Formula  Space group  Functional  Shear modulus of elasticity [GPa]  Modulus of elasticity in tension [GPa]
SmRu2Si2  I4/mmm  r2SCAN  88  221
Y2Mo2O7  I41/a  r2SCAN+U  92  239